First-principles data

vacant O site in amorphous In–Ga–Zn oxide (In:Ga:Zn = 3:2:1), independent structural model 1 with 174 atoms / DD-PBE0 + transition-state theory with r2SCAN prefactors (remark: a learned potential made the glass; not checked against measurements; the highest saddle's energy is only estimated) / common logarithm of the defect's diffusion coefficient in cm² s⁻¹, charge state +2, 100 °C: -21.0 / common logarithm of the defect's diffusion coefficient in cm² s⁻¹, charge state +2, 200 °C: -16.6 / common logarithm of the defect's diffusion coefficient in cm² s⁻¹, charge state +2, 300 °C: -13.8 / common logarithm of the defect's diffusion coefficient in cm² s⁻¹, charge state +2, 400 °C: -11.8
hydrogen interstitial defect in amorphous In-Ga-Zn oxide of metal composition In:Ga:Zn = 1:3:6, independent structural model 3 with 154 atoms / HSE06 (relaxed in HSE06) + transition-state theory with r2SCAN prefactors (remark: a learned potential made the glass; the activation energy is too high, to judge by measurements) / trap-limited defect diffusivity at 400 °C as log10(D in cm²/s), E_F at the CBM, trapping in charge state -1: -10.5
an O vacancy in amorphous In-Zn oxide (In:Zn = 2:1), 168-atom sample no. 7 / HISS + transition-state theory with r2SCAN prefactors (remark: a learned potential made the glass; not checked against measurements; corrected for the glass's own relaxation) / common logarithm of the defect's diffusion coefficient in cm² s⁻¹, charge state +2, 100 °C: -22.5 / common logarithm of the defect's diffusion coefficient in cm² s⁻¹, charge state +2, 200 °C: -18.0 / common logarithm of the defect's diffusion coefficient in cm² s⁻¹, charge state +2, 300 °C: -15.1 / common logarithm of the defect's diffusion coefficient in cm² s⁻¹, charge state +2, 400 °C: -13.1
an O vacancy in amorphous In-Ga-Zn oxide (In:Ga:Zn = 5:1:6), mean over samples / HSE06 (relaxed in HSE06) + transition-state theory with r2SCAN prefactors (remark: a learned potential made the glass; not checked against measurements) / common logarithm of the defect's diffusion coefficient in cm² s⁻¹, charge state +2, 100 °C: -18.2 / common logarithm of the defect's diffusion coefficient in cm² s⁻¹, charge state +2, 200 °C: -14.6 / common logarithm of the defect's diffusion coefficient in cm² s⁻¹, charge state +2, 300 °C: -12.3 / common logarithm of the defect's diffusion coefficient in cm² s⁻¹, charge state +2, 400 °C: -10.7
H at an interstitial site in amorphous In-Zn oxide (In:Zn = 1:1 at. ratio), independent structural model 6 with 162 atoms / HSE06 (relaxed in HSE06) + transition-state theory with r2SCAN prefactors (remark: a learned potential made the glass; the activation energy is too high, to judge by measurements; the highest saddle's energy is only estimated) / common logarithm of the defect's diffusion coefficient in cm² s⁻¹, charge state +1, 100 °C: -16.0 / common logarithm of the defect's diffusion coefficient in cm² s⁻¹, charge state +1, 200 °C: -13.0 / common logarithm of the defect's diffusion coefficient in cm² s⁻¹, charge state +1, 300 °C: -11.2 / common logarithm of the defect's diffusion coefficient in cm² s⁻¹, charge state +1, 400 °C: -9.9
H at an interstitial site in amorphous Ga-Zn oxide (Ga:Zn = 1:2 at. ratio), independent structural model 7 with 156 atoms / DD-PBE0 + transition-state theory with r2SCAN prefactors (remark: a learned potential made the glass; the activation energy is too high, to judge by measurements) / common logarithm of the defect's diffusion coefficient in cm² s⁻¹, charge state +1, 100 °C: -20.9 / common logarithm of the defect's diffusion coefficient in cm² s⁻¹, charge state +1, 200 °C: -16.7 / common logarithm of the defect's diffusion coefficient in cm² s⁻¹, charge state +1, 300 °C: -14.0 / common logarithm of the defect's diffusion coefficient in cm² s⁻¹, charge state +1, 400 °C: -12.1
V_O defect in amorphous In₂O₃, independent structural model 3 with 180 atoms / r2SCAN + transition-state theory (remark: a learned potential made the glass; not checked against measurements) / common logarithm of the defect's diffusion coefficient in cm² s⁻¹, charge state +2, 100 °C: -17.5 / common logarithm of the defect's diffusion coefficient in cm² s⁻¹, charge state +2, 200 °C: -14.1 / common logarithm of the defect's diffusion coefficient in cm² s⁻¹, charge state +2, 300 °C: -12.0 / common logarithm of the defect's diffusion coefficient in cm² s⁻¹, charge state +2, 400 °C: -10.5
H at an interstitial site in amorphous In-Ga oxide (In:Ga = 1:2 at. ratio), independent structural model 6 with 180 atoms / DD-PBE0 + transition-state theory with r2SCAN prefactors (remark: a learned potential made the glass; the activation energy is too high, to judge by measurements) / trap-limited defect diffusivity at 100 °C as log10(D in cm²/s), E_F at the CBM, trapping in charge state -1: -18.8 / trap-limited defect diffusivity at 200 °C as log10(D in cm²/s), E_F at the CBM, trapping in charge state -1: -15.0 / trap-limited defect diffusivity at 300 °C as log10(D in cm²/s), E_F at the CBM, trapping in charge state -1: -12.6 / trap-limited defect diffusivity at 400 °C as log10(D in cm²/s), E_F at the CBM, trapping in charge state -1: -10.9
vacant O site in amorphous In–Ga–Zn oxide (In:Ga:Zn = 1:1:4), mean of the samples / HSE06 (relaxed in HSE06) + transition-state theory with r2SCAN prefactors (remark: a learned potential made the glass; not checked against measurements) / trap-limited defect diffusivity at 100 °C as log10(D in cm²/s), E_F at the CBM, trapping in charge state 0: -21.9 / trap-limited defect diffusivity at 200 °C as log10(D in cm²/s), E_F at the CBM, trapping in charge state 0: -17.4 / trap-limited defect diffusivity at 300 °C as log10(D in cm²/s), E_F at the CBM, trapping in charge state 0: -14.6 / trap-limited defect diffusivity at 400 °C as log10(D in cm²/s), E_F at the CBM, trapping in charge state 0: -12.5
H at an interstitial site in amorphous Ga-Zn oxide (Ga:Zn = 1:5 at. ratio), independent structural model 1 with 150 atoms / HSE06 + transition-state theory with r2SCAN prefactors (remark: a learned potential made the glass; the activation energy is too high, to judge by measurements) / common logarithm of the defect's diffusion coefficient in cm² s⁻¹, charge state +1, 100 °C: -19.8 / common logarithm of the defect's diffusion coefficient in cm² s⁻¹, charge state +1, 200 °C: -15.7 / common logarithm of the defect's diffusion coefficient in cm² s⁻¹, charge state +1, 300 °C: -13.1 / common logarithm of the defect's diffusion coefficient in cm² s⁻¹, charge state +1, 400 °C: -11.2
O vacancy in amorphous In–Ga–O with a cation ratio In:Ga of 1:1, independent structural model 6 with 180 atoms / DD-PBE0 + transition-state theory with r2SCAN prefactors (remark: a learned potential made the glass; not checked against measurements) / trap-limited defect diffusivity at 100 °C as log10(D in cm²/s), E_F at the CBM, trapping in charge state 0: -20.6 / trap-limited defect diffusivity at 200 °C as log10(D in cm²/s), E_F at the CBM, trapping in charge state 0: -16.4 / trap-limited defect diffusivity at 300 °C as log10(D in cm²/s), E_F at the CBM, trapping in charge state 0: -13.5 / trap-limited defect diffusivity at 400 °C as log10(D in cm²/s), E_F at the CBM, trapping in charge state 0: -11.6
an O vacancy in amorphous In-Ga-Zn oxide (In:Ga:Zn = 2:1:1), 171-atom sample no. 1 / HISS + transition-state theory with r2SCAN prefactors (remark: a learned potential made the glass; not checked against measurements; corrected for the glass's own relaxation) / trap-limited defect diffusivity at 100 °C as log10(D in cm²/s), E_F at the CBM, trapping in charge state 0: -24.8 / trap-limited defect diffusivity at 200 °C as log10(D in cm²/s), E_F at the CBM, trapping in charge state 0: -19.5 / trap-limited defect diffusivity at 300 °C as log10(D in cm²/s), E_F at the CBM, trapping in charge state 0: -16.1 / trap-limited defect diffusivity at 400 °C as log10(D in cm²/s), E_F at the CBM, trapping in charge state 0: -13.6
low-density a-InGaZnO₄ (5.53 g/cm³) with interstitial H, independent structural model 5 with 168 atoms / r2SCAN + transition-state theory (remark: a learned potential made the glass; the activation energy is too high, to judge by measurements) / common logarithm of the defect's diffusion coefficient in cm² s⁻¹, charge state +1, 100 °C: -20.8 / common logarithm of the defect's diffusion coefficient in cm² s⁻¹, charge state +1, 200 °C: -16.8 / common logarithm of the defect's diffusion coefficient in cm² s⁻¹, charge state +1, 300 °C: -14.2 / common logarithm of the defect's diffusion coefficient in cm² s⁻¹, charge state +1, 400 °C: -12.3
an O vacancy in amorphous In-Ga-Zn oxide (In:Ga:Zn = 2:3:1), 174-atom sample no. 2 / HSE06 (relaxed in HSE06) + transition-state theory with r2SCAN prefactors (remark: a learned potential made the glass; not checked against measurements; corrected for the glass's own relaxation) / common logarithm of the defect's diffusion coefficient in cm² s⁻¹, charge state +2, 100 °C: -26.5 / common logarithm of the defect's diffusion coefficient in cm² s⁻¹, charge state +2, 200 °C: -21.1 / common logarithm of the defect's diffusion coefficient in cm² s⁻¹, charge state +2, 300 °C: -17.6 / common logarithm of the defect's diffusion coefficient in cm² s⁻¹, charge state +2, 400 °C: -15.2
an O vacancy in amorphous In-Ga-Zn oxide (In:Ga:Zn = 1:4:1), 174-atom sample no. 7 / DD-PBE0 + transition-state theory with r2SCAN prefactors (remark: a learned potential made the glass; not checked against measurements) / common logarithm of the defect's diffusion coefficient in cm² s⁻¹, charge state +2, 100 °C: -24.6 / common logarithm of the defect's diffusion coefficient in cm² s⁻¹, charge state +2, 200 °C: -19.9 / common logarithm of the defect's diffusion coefficient in cm² s⁻¹, charge state +2, 300 °C: -16.9 / common logarithm of the defect's diffusion coefficient in cm² s⁻¹, charge state +2, 400 °C: -14.8
interstitial H in amorphous In-Ga-Zn oxide (In:Ga:Zn = 2:2:1), 168-atom sample no. 4 / HSE06 (relaxed in HSE06) + transition-state theory with r2SCAN prefactors (remark: a learned potential made the glass; the activation energy is too high, to judge by measurements) / common logarithm of the defect's diffusion coefficient in cm² s⁻¹, charge state +1, 100 °C: -18.6 / common logarithm of the defect's diffusion coefficient in cm² s⁻¹, charge state +1, 200 °C: -15.1 / common logarithm of the defect's diffusion coefficient in cm² s⁻¹, charge state +1, 300 °C: -12.9 / common logarithm of the defect's diffusion coefficient in cm² s⁻¹, charge state +1, 400 °C: -11.3
hydrogen interstitial defect in amorphous In-Ga-Zn oxide of metal composition In:Ga:Zn = 3:1:1, independent structural model 5 with 168 atoms / HISS + transition-state theory with r2SCAN prefactors (remark: a learned potential made the glass; the activation energy is too high, to judge by measurements; the highest saddle's energy is only estimated) / common logarithm of the defect's diffusion coefficient in cm² s⁻¹, charge state +1, 100 °C: -18.6 / common logarithm of the defect's diffusion coefficient in cm² s⁻¹, charge state +1, 200 °C: -14.8 / common logarithm of the defect's diffusion coefficient in cm² s⁻¹, charge state +1, 300 °C: -12.4 / common logarithm of the defect's diffusion coefficient in cm² s⁻¹, charge state +1, 400 °C: -10.7
vacant O site in amorphous In–Ga–Zn oxide (In:Ga:Zn = 2:1:3), independent structural model 1 with 162 atoms / HISS + transition-state theory with r2SCAN prefactors (remark: a learned potential made the glass; not checked against measurements; corrected for the glass's own relaxation) / common logarithm of the defect's diffusion coefficient in cm² s⁻¹, charge state +2, 100 °C: -25.9 / common logarithm of the defect's diffusion coefficient in cm² s⁻¹, charge state +2, 200 °C: -20.7 / common logarithm of the defect's diffusion coefficient in cm² s⁻¹, charge state +2, 300 °C: -17.3 / common logarithm of the defect's diffusion coefficient in cm² s⁻¹, charge state +2, 400 °C: -15.0
vacant O site in amorphous In–Ga–Zn oxide (In:Ga:Zn = 1:2:1), mean of the samples / r2SCAN + transition-state theory (remark: a learned potential made the glass; not checked against measurements) / common logarithm of the defect's diffusion coefficient in cm² s⁻¹, charge state +2, 100 °C: -22.1 / common logarithm of the defect's diffusion coefficient in cm² s⁻¹, charge state +2, 200 °C: -17.7 / common logarithm of the defect's diffusion coefficient in cm² s⁻¹, charge state +2, 300 °C: -14.9 / common logarithm of the defect's diffusion coefficient in cm² s⁻¹, charge state +2, 400 °C: -12.9
hydrogen interstitial defect in amorphous In-Ga-Sn oxide of metal composition In:Ga:Sn = 4:1:1, independent structural model 1 with 155 atoms / r2SCAN + transition-state theory (remark: a learned potential made the glass; the activation energy is too high, to judge by measurements) / common logarithm of the defect's diffusion coefficient in cm² s⁻¹, charge state +1, 100 °C: -19.9 / common logarithm of the defect's diffusion coefficient in cm² s⁻¹, charge state +1, 200 °C: -16.2 / common logarithm of the defect's diffusion coefficient in cm² s⁻¹, charge state +1, 300 °C: -13.8 / common logarithm of the defect's diffusion coefficient in cm² s⁻¹, charge state +1, 400 °C: -12.1
vacant O site in amorphous In–Ga–Zn oxide (In:Ga:Zn = 1:3:2), independent structural model 8 with 168 atoms / DD-PBE0 + transition-state theory with r2SCAN prefactors (remark: a learned potential made the glass; not checked against measurements) / common logarithm of the defect's diffusion coefficient in cm² s⁻¹, charge state +2, 100 °C: -22.5 / common logarithm of the defect's diffusion coefficient in cm² s⁻¹, charge state +2, 200 °C: -17.9 / common logarithm of the defect's diffusion coefficient in cm² s⁻¹, charge state +2, 300 °C: -14.9 / common logarithm of the defect's diffusion coefficient in cm² s⁻¹, charge state +2, 400 °C: -12.9
an O vacancy in amorphous In-Zn oxide (In:Zn = 1:5), 150-atom sample no. 1 / r2SCAN + transition-state theory (remark: a learned potential made the glass; not checked against measurements; corrected for the glass's own relaxation) / common logarithm of the defect's diffusion coefficient in cm² s⁻¹, charge state +2, 100 °C: -14.7 / common logarithm of the defect's diffusion coefficient in cm² s⁻¹, charge state +2, 200 °C: -11.7 / common logarithm of the defect's diffusion coefficient in cm² s⁻¹, charge state +2, 300 °C: -9.7 / common logarithm of the defect's diffusion coefficient in cm² s⁻¹, charge state +2, 400 °C: -8.4
an O vacancy in amorphous Ga-Zn oxide (Ga:Zn = 1:1), mean over samples / HSE06 + transition-state theory with r2SCAN prefactors (remark: a learned potential made the glass; not checked against measurements) / common logarithm of the defect's diffusion coefficient in cm² s⁻¹, charge state +2, 100 °C: -25.0 / common logarithm of the defect's diffusion coefficient in cm² s⁻¹, charge state +2, 200 °C: -19.9 / common logarithm of the defect's diffusion coefficient in cm² s⁻¹, charge state +2, 300 °C: -16.6 / common logarithm of the defect's diffusion coefficient in cm² s⁻¹, charge state +2, 400 °C: -14.4
H at an interstitial site in amorphous Ga-Zn oxide (Ga:Zn = 5:1 at. ratio), independent structural model 5 with 174 atoms / DD-PBE0 + transition-state theory with r2SCAN prefactors (remark: a learned potential made the glass; the activation energy is too high, to judge by measurements) / trap-limited defect diffusivity at 100 °C as log10(D in cm²/s), E_F at the CBM, trapping in charge state -1: -30.9 / trap-limited defect diffusivity at 200 °C as log10(D in cm²/s), E_F at the CBM, trapping in charge state -1: -24.6 / trap-limited defect diffusivity at 300 °C as log10(D in cm²/s), E_F at the CBM, trapping in charge state -1: -20.5 / trap-limited defect diffusivity at 400 °C as log10(D in cm²/s), E_F at the CBM, trapping in charge state -1: -17.7
O vacancy in amorphous Ga–Zn–O with a cation ratio Ga:Zn of 2:1, independent structural model 4 with 168 atoms / HSE06 (relaxed in HSE06) + transition-state theory with r2SCAN prefactors (remark: a learned potential made the glass; not checked against measurements) / trap-limited defect diffusivity at 100 °C as log10(D in cm²/s), E_F at the CBM, trapping in charge state 0: -30.2 / trap-limited defect diffusivity at 200 °C as log10(D in cm²/s), E_F at the CBM, trapping in charge state 0: -23.8 / trap-limited defect diffusivity at 300 °C as log10(D in cm²/s), E_F at the CBM, trapping in charge state 0: -19.7 / trap-limited defect diffusivity at 400 °C as log10(D in cm²/s), E_F at the CBM, trapping in charge state 0: -16.8
O vacancy in amorphous In–Zn–O with a cation ratio In:Zn of 1:2, independent structural model 2 with 156 atoms / HSE06 (relaxed in HSE06) + transition-state theory with r2SCAN prefactors (remark: a learned potential made the glass; not checked against measurements; corrected for the glass's own relaxation) / trap-limited defect diffusivity at 300 °C as log10(D in cm²/s), E_F at the CBM, trapping in charge state 0: -10.6 / trap-limited defect diffusivity at 400 °C as log10(D in cm²/s), E_F at the CBM, trapping in charge state 0: -9.1
an O vacancy in amorphous In-Ga-Zn oxide (In:Ga:Zn = 5:1:3), 168-atom sample no. 4 / HSE06 (relaxed in HSE06) + transition-state theory with r2SCAN prefactors (remark: a learned potential made the glass; not checked against measurements; corrected for the glass's own relaxation) / common logarithm of the defect's diffusion coefficient in cm² s⁻¹, charge state +2, 100 °C: -24.7 / common logarithm of the defect's diffusion coefficient in cm² s⁻¹, charge state +2, 200 °C: -19.7 / common logarithm of the defect's diffusion coefficient in cm² s⁻¹, charge state +2, 300 °C: -16.5 / common logarithm of the defect's diffusion coefficient in cm² s⁻¹, charge state +2, 400 °C: -14.2
vacant O site in amorphous In–Ga–Zn oxide (In:Ga:Zn = 4:2:3), independent structural model 1 with 168 atoms / HISS + transition-state theory with r2SCAN prefactors (remark: a learned potential made the glass; not checked against measurements) / trap-limited defect diffusivity at 400 °C as log10(D in cm²/s), E_F at the CBM, trapping in charge state 0: -14.4
O vacancy in amorphous In–Zn–O with a cation ratio In:Zn of 5:1, independent structural model 3 with 174 atoms / r2SCAN + transition-state theory (remark: a learned potential made the glass; not checked against measurements; corrected for the glass's own relaxation) / common logarithm of the defect's diffusion coefficient in cm² s⁻¹, charge state +2, 100 °C: -15.8 / common logarithm of the defect's diffusion coefficient in cm² s⁻¹, charge state +2, 200 °C: -12.6 / common logarithm of the defect's diffusion coefficient in cm² s⁻¹, charge state +2, 300 °C: -10.6 / common logarithm of the defect's diffusion coefficient in cm² s⁻¹, charge state +2, 400 °C: -9.1
hydrogen interstitial defect in amorphous In-Ga-Zn oxide of metal composition In:Ga:Zn = 4:1:1, independent structural model 5 with 174 atoms / HSE06 + transition-state theory with r2SCAN prefactors (remark: a learned potential made the glass; the activation energy is too high, to judge by measurements) / common logarithm of the defect's diffusion coefficient in cm² s⁻¹, charge state +1, 100 °C: -19.6 / common logarithm of the defect's diffusion coefficient in cm² s⁻¹, charge state +1, 200 °C: -15.9 / common logarithm of the defect's diffusion coefficient in cm² s⁻¹, charge state +1, 300 °C: -13.5 / common logarithm of the defect's diffusion coefficient in cm² s⁻¹, charge state +1, 400 °C: -11.8
H at an interstitial site in amorphous In-Ga oxide (In:Ga = 3:1 at. ratio), independent structural model 4 with 180 atoms / r2SCAN + transition-state theory (remark: a learned potential made the glass; the activation energy is too high, to judge by measurements) / common logarithm of the defect's diffusion coefficient in cm² s⁻¹, charge state +1, 100 °C: -15.4 / common logarithm of the defect's diffusion coefficient in cm² s⁻¹, charge state +1, 200 °C: -12.6 / common logarithm of the defect's diffusion coefficient in cm² s⁻¹, charge state +1, 300 °C: -10.7 / common logarithm of the defect's diffusion coefficient in cm² s⁻¹, charge state +1, 400 °C: -9.4
vacant O site in amorphous In–Ga–Zn oxide (In:Ga:Zn = 10:1:1), independent structural model 6 with 177 atoms / DD-PBE0 + transition-state theory with r2SCAN prefactors (remark: a learned potential made the glass; not checked against measurements; corrected for the glass's own relaxation) / common logarithm of the defect's diffusion coefficient in cm² s⁻¹, charge state +2, 100 °C: -14.8 / common logarithm of the defect's diffusion coefficient in cm² s⁻¹, charge state +2, 200 °C: -11.8 / common logarithm of the defect's diffusion coefficient in cm² s⁻¹, charge state +2, 300 °C: -9.8 / common logarithm of the defect's diffusion coefficient in cm² s⁻¹, charge state +2, 400 °C: -8.5